[r2SCAN+U] gaspéite (NiCO3), temperature: 300 K: frequency at 50% cumulative lattice thermal conductivity = 116 cm-1, frequency at 90% cumulative lattice thermal conductivity = 245 cm-1
[HSE06 + spin-orbit coupling] K2PdF4 [#12], electrons as charge carriers (remark: The electrons are so heavy that they may hop rather than move in bands, which the calculation assumes): max. power factor/τ (T = 300 K) = 15 ×10¹⁰ W/(m K² s), max. power factor/τ (T = 600 K) = 16 ×10¹⁰ W/(m K² s), max. power factor/τ (T = 900 K) = 14 ×10¹⁰ W/(m K² s)
[r2SCAN+U] SrCo2(AsO4)2 [#2]: rms atomic displacement of strontium per Cartesian direction at 0 K = 0.043 Å, rms atomic displacement of cobalt per Cartesian direction at 0 K = 0.044 Å, rms atomic displacement of arsenic per Cartesian direction at 0 K = 0.036 Å, rms atomic displacement of oxygen per Cartesian direction at 0 K = 0.060 Å
[HSE06 + spin-orbit coupling] MoS2 [P63/mmc], holes: Seebeck coefficient at 900 K and a carrier concentration of 1e+18 cm⁻³ = 630 μV/K, Seebeck coefficient at 900 K and a carrier concentration of 1e+19 cm⁻³ = 432 μV/K, Seebeck coefficient at 900 K and a carrier concentration of 1e+20 cm⁻³ = 243 μV/K, Seebeck coefficient at 900 K and a carrier concentration of 1e+21 cm⁻³ = 124 μV/K